First-principles data

PBEsol ΔSCF on r2SCAN+rVV10 geometries run on TiSi2(001) (Strukturbericht C54, clean surface), surface Ti atom (bonded to 7 Si, and to Cl of the adsorbate; 0.1 Å above the adsorbate-free surface's top heavy atom) beside reacted HCl (split into Cl (on Ti) and H (on Si and Ti)), surface coverage 0.64 nm⁻² (remark: its lab check passed, but had no case like this; the thin slab distorts; the surface is metastable, as it has a lower form; includes a rearrangement of the slab; other products may be lower) finished: ΔE_B(Ti 2p3/2) relative to the substrate line = 0.63 eV
PBEsol ΔSCF on r2SCAN+rVV10 geometries run on hydroxylated anatase TiO2(001), with 4.7 terminal OH per nm², Ti atom (in C4H12N2Ti; bonded to 2 N, and to 3 O of the surface) of the adsorbed product of the step O-H* + O-Ti(NMe2)3* → (O)2Ti(NMe2)2* + HNMe2 (earlier: Ti(NMe2)4 binds at O-H and loses NMe2 as HNMe2), coverage 0.78 per nm² (remark: its lab check passed, but had no case like this; the real surface's full reconstruction is left out; the product may have lower forms; less sure for a transition metal in a compound) finished: ΔE_B(Ti 2p3/2) relative to the substrate line = -1.05 eV
RPBE ΔSCF on r2SCAN+rVV10 geometries run on pristine TiN(100), surface Ti atom (bonded to 5 N, and to N of the adsorbate; level with the adsorbate-free surface's top heavy atom; one of 2 alike) beside intact adsorbed benzotriazole, surface coverage 0.86 nm⁻² (remark: its lab check passed, but had no case like this) finished: ΔE_B(Ti 2p3/2) relative to the substrate line = 0.09 eV
PBEsol ΔSCF on r2SCAN+rVV10 geometries run on hydroxylated α-Al2O3(0001) termination with 15.3 μ-OH/nm², Ti atom (bonded to 4 Cl, and to 3 O of the surface) of intact adsorbed TiCl4, surface coverage 0.73 nm⁻² (remark: not checked against measurements; less sure, as electrons probably drifted into a level that the hole pulls down; less sure for a transition metal in a compound) finished: ΔBE(Ti 2p3/2) vs. gas-phase TiCl4 (reference Ti bonded to 4 Cl) = -2.93 eV
r2SCAN ΔSCF on r2SCAN+rVV10 geometries run on bare monoclinic-phase HfO2 (001) substrate, Ti atom (in Cl3Ti; bonded to 3 Cl, and to 2 O of the surface) of reacted TiCl4 (split into Cl3Ti (on Hf and O) and Cl (on Hf)), surface coverage 0.95 nm⁻² (remark: not checked against measurements; the surface is metastable, as it has a lower form; other products may be lower; less sure, as electrons probably drifted into a level that the hole pulls down; less sure for a transition metal in a compound) finished: ΔBE(Ti 2p3/2) vs. gas-phase TiCl4 (reference Ti bonded to 4 Cl) = -1.63 eV, Ti 2p3/2 core-level shift minus its initial-state part, relative to Ti bonded to 4 Cl in gas-phase TiCl4 = -1.22 eV
r2SCAN ΔSCF on r2SCAN+rVV10 geometries run on adsorbate-free Mo(110), Ti atom (in Cl2Ti; bonded to 2 Cl, and to 4 Mo of the surface) of the adsorbed product of the step TiCl3* → TiCl2* + Cl* (earlier: TiCl4 dissociates at its bond to Cl), surface coverage 0.89 nm⁻² (remark: not checked against measurements; the product may have lower forms; less sure for a transition metal in a compound) finished: Ti 2p3/2 CLS relative to Ti coordinated to 4 Cl in an isolated TiCl4 molecule, with the pre-adsorption surface work function added = -6.46 eV, titanium 2p3/2 chemical shift (initial-state part, relative to titanium bonded to 4 Cl in TiCl4 vapour, after adding the work function of the surface without adsorbates) = -2.72 eV, Ti 2p3/2 binding-energy shift due to final-state effects, relative to titanium bonded to 4 chlorine atoms in gaseous TiCl4, after adding the work function of the surface without adsorbates = -3.74 eV
RPBE ΔSCF on r2SCAN+rVV10 geometries run on O-precovered Ru(0001) (0.25 ML, hcp sites, 2×2), Ti atom (bonded to 4 I, and to O and 2 Ru of the surface) of intact adsorbed TiI4, surface coverage 0.99 nm⁻² (remark: not checked against measurements; partly dissociated, with a bond stretched by over 18%; at best metastable, as a reacted form is lower; a bond of the surface opens; less sure for a transition metal in a compound) finished: core-level Ti 2p3/2 binding-energy shift (relative to Ti bonded to 4 I in gaseous titanium tetraiodide, after adding the adsorbate-free surface's work function) = -2.91 eV
r2SCAN ΔSCF on r2SCAN+rVV10 geometries run on α-cristobalite SiO2(101) slab with single (Q3) silanols at a coverage of 4.9 nm⁻², Ti atom (bonded to 4 Br, and to O of the surface) of intact adsorbed TiBr4, surface coverage 0.61 nm⁻² (remark: not checked against measurements; less sure for a transition metal in a compound) finished: ΔBE(Ti 2p3/2) vs. gas-phase TiBr4 (reference Ti bonded to 4 Br) = -0.61 eV, initial-state term of ΔE_B(Ti 2p3/2) relative to Ti attached to 4 Br in TiBr4 gas = 0.09 eV, Ti 2p3/2 core-level shift minus its initial-state part, relative to Ti bonded to 4 Br in gas-phase TiBr4 = -0.70 eV
r2SCAN ΔSCF on r2SCAN+rVV10 geometries run on adsorbate-free Cu(111), Ti atom (in C6H18N3Ti; bonded to 3 N, and to 3 Cu of the surface) of the adsorbed product of the step Ti(NMe2)4 → Ti(NMe2)3* + NMe2*, surface coverage 1.14 nm⁻² (remark: not checked against measurements; the product may have lower forms; less sure for a transition metal in a compound) finished: core-level Ti 2p3/2 binding-energy shift (relative to Ti bonded to 4 N in gaseous Ti(NMe2)4, after adding the adsorbate-free surface's work function) = -0.43 eV, initial-state part of the Ti 2p3/2 shift (relative to Ti bonded to 4 N in gaseous Ti(NMe2)4, after adding the adsorbate-free surface's work function) = 2.05 eV, final-state (screening) part of the Ti 2p3/2 shift (relative to Ti bonded to 4 N in gaseous Ti(NMe2)4, after adding the adsorbate-free surface's work function) = -2.48 eV